Crystal & Case & Functional & Remark & Result \\
\hline
Pd segregated to the coincidence interface between Ru(0001) and O-terminated alpha-quartz SiO$_{2}$(0001) & Γ = 1/0.82 atoms/nm², 13:4 interface supercell, twisted by 13.9°, SiO$_{2}$ lattice strained -0.9% and -0.9% & r2SCAN meta-GGA & not checked against measurements; an idealized interface, with no sites tried inside the SiO2; the fracture surfaces are metastable; the bare oxygen-rich face may have a lower form & free-surface segregation energy from a substitutional site in bulk Ru (negative if bound) (solute on the Ru fracture surface) -0.95 eV \\
Ga atom at the [1$\bar{2}$10]-axis symmetric tilt grain boundary on the (10$\bar{1}$1) plane of hcp Ru & solute concentration at the boundary of 1 atom/0.66 nm² & r2SCAN meta-GGA & not checked against measurements & free-surface segregation energy from a substitutional site in bulk Ru (negative if bound) (solute at its most stable site on either fracture surface) -1.63 eV \\
Ru(0001)/Ti(0001) coincidence interface with a solute Sn atom & one solute atom per 1.01 nm², with Ti strained 2.2% and 2.2% to fit a 16:13 surface-cell match at 13.9° rotation & r2SCAN meta-GGA & not checked against measurements; an idealized interface, with no sites tried inside the Ti; the conductor would break within itself first & free-surface segregation energy from a substitutional site in bulk Ru (negative if bound) (solute on the Ti fracture surface) -1.63 eV \\
Zn at the Ru(0001)/TiN(001) coincidence interface & Γ = 1/1.01 atoms/nm², 16:11 interface supercell, twisted by 4.3°, TiN lattice strained 3.1% and -0.2% & r2SCAN meta-GGA & not checked against measurements; an idealized interface, with no sites tried inside the TiN & free-surface segregation energy from a substitutional site in bulk Ru (negative if bound) (solute on the TiN fracture surface) 0.67 eV \\